Computed values

Mo4Nb3Ti2 in P-3m1, (11-22) surface plane; r2SCAN meta-GGA; workfunction 3.69 eV
BiCaO3 in P21/c; HSE06 hybrid DFT; calculated minimum direct band gap 2.47 eV; crystallographic density D_x 6.90 g/cc; energy relative to competing phases 30 meV per atom
monoclinic Al2SrO4; r2SCAN meta-GGA; clamped-ion permittivity ε_∞ computed with the r2SCAN functional 2.77
Cu6MoO8 in Pm-3; HSE06 hybrid DFT (remark: the magnetic order is undecided); largest atomic magnetic moment 1.25 μB; magnetisation μ_0M 0.00 T; energy by which FM order is favored over the best competing order -26 meV per magnetic atom